Within r2SCAN, Mg substituting for Sn in Pt2Zn3Sn2 in P63/mmc (1 in 12) is found to have a DOS within ~0.4 eV of EF of 0.281 states/eV per atom.

the layered antiperovskite Na4OI2(100) surface (t_film = 11.6 Å) was studied in optB86b-vdW, where its calculated direct band gap equals 1.994 eV.

Within r2SCAN, Co3In2O8 in C2/m, #12 is found to have a DOS within ~0.4 eV of EF of 0.434 states/eV per atom, a spin polarisation near the Fermi level of -51.78 % and a largest local magnetic moment (spin contribution) of 0.328 μ_B.

A neutral gold-on-hafnium antisite in HfAuZn4 in P6/mmm, #191 (36-atom simulation cell, with respect to the elemental phases) was studied in r2SCAN, where its defect formation enthalpy ΔHf equals 1.4 eV.

Within PBEsol, antimony substituting for arsenic in La4Ge2As in I-42d, #122 (1 out of 4) is found to have a DOS within ~0.4 eV of EF of 0.707 states/eV per atom.

Within SCAN, the MgCN2(11-20) surface in R-3m, #166 (t_film = 4.9 Å) is found to have an E_vac − E_CBM of 1.7 eV.

the VW2Ge3Si3(110) surface in I4mm, #107 (t_film = 6.8 Å) was studied in PBEsol, where its WF equals 4.3 eV.

Within PET-OMat-S (machine-learned potential), RhCu5 in C2/m is found to have a heat of formation of 0.0 eV atom⁻¹.

Within r2SCAN+SOC, a neutral Pd interstitial in Sr3Pd4Sb4 in Immm (33-atom cell, from the pure elements) (remark: doubtful: it includes the strain energy of another functional's geometry) is found to have a defect formation enthalpy ΔHf of 0.1 eV.

Within PBEsol+DMFT, Ti2V2W3 in R-3m, #166 is found to have a largest long-lived d-shell local moment in the paramagnetic state of 0.478 μ_B, a max. instantaneous d moment of 1.917 μ_B and a m*/m_band of 1.268.

PdAu3Al in C2/m was studied in BEEF-vdW, where its DOS within ~0.2 eV of EF equals 0.288 states/eV per atom.

A neutral Li interstitial in Ba2ZnN2 in I4/mmm (25-atom cell, from the pure elements) was studied in MACE-MPA-0 (machine-learned potential), where its defect formation enthalpy ΔHf equals 0.8 eV.

Within r2SCAN, In2Ag12AlGa in I4/mmm is found to have a volume per atom of 18 Å^3/atom.

the Zr2RhAu6(010) surface in C2/m, #12 (t_film = 3.8 Å) was studied in PET-OMAD-S (machine-learned potential), where its specific surface energy equals 1.6 J/m^2.

Within PBEsol+SOC, UFeAs2 in P4/nmm, #129 (remark: doubtful) is found to have a net spin moment of 0.0 μB per atom.

the VCr5(010) surface in Cmmm, #65 (t_film = 18.0 Å) was studied in HSE06, where its WF equals 4.9 eV.